Task: estimate the GGA-PBEsol result for CsKPdGe2 [P-6m2].
Answer: bulk modulus 19 GPa

Task: estimate the r²SCAN result for Zn2Sn2Bi3As [C2].
Answer: bulk modulus 44 GPa

Q: What does r²SCAN give for HgYOSe [C2] (remark: doubtful)?
A: The bulk modulus is 40 GPa.

Task: estimate the r²SCAN result for Ca3EuSn8 [P-3m1].
Answer: bulk modulus 41 GPa

Q: What does GGA-PBEsol give for LiYOS [P4/nmm]?
A: The bulk modulus is 76 GPa.

Q: What does LDA give for SrCa2P2 [P-3m1]?
A: The bulk modulus is 47 GPa.

Q: What does GGA-PBEsol give for PtZn2Ge [P63/mmc]?
A: The bulk modulus is 132 GPa.

Task: estimate the GGA-PBEsol result for Ca2MgRu2 [Immm].
Answer: bulk modulus 76 GPa